Calculated properties

wurtzite GaAs (space group P63mc); TPSSh; calculated direct gap Eg,dir 1.156 eV [expt.: GaAs (zincblende, F-43m): band gap 1.42 eV (298 K)]
WPt (space group P4/nmm); DFT-r2SCAN; ρ(300 K) 12.8 μΩ-cm
VAg (space group P4/nmm), at p = 16 GPa; CHGNet 0.3.0 (machine-learned potential) (remark: doubtful: it relaxed to a cell whose proportions differ from the given one's by over 8%); lowest Γ-point phonon frequency excluding acoustic modes (imaginary reported as negative) 95.67 1/cm
Al₂NP (space group Cm), uniaxial [100] strain of -1%; DFT-r2SCAN; energy relative to the unstrained structure 1.108 meV/atom; uniaxial normal stress (compression negative) -2.353 GPa